Formula	Space group	Functional	Volume per atom [A^3/atom]
cubic Na2PtH6	Fm-3m, cubic	r2SCAN	10.6
trigonal La9Ni2Sb8	P31m, trigonal	r2SCAN	32.9
orthorhombic MnScTiO4	Imma, orthorhombic	r2SCAN+U	12.0
ScAsO4	P21/c	PBE	10.8
tetragonal NaLuSi2O4(OH)4	I-4, tetragonal	r2SCAN+rVV10	9.0
cubic Fe3Sb	Pm-3m, cubic	r2SCAN	14.3
SrGa2P2	R-3m	r2SCAN	22.4
Mn4O5(OH)3	P1	r2SCAN+U	9.0
tetragonal PbCuF4	P4/mbm, tetragonal	r2SCAN+rVV10	14.4
tetragonal SBr2	I-4, tetragonal	r2SCAN+D4	35.9
triclinic CrSbS8	P1, triclinic	PBE	32.7
orthorhombic GdLuCo2O6	Pmc2_1, orthorhombic	r2SCAN	10.2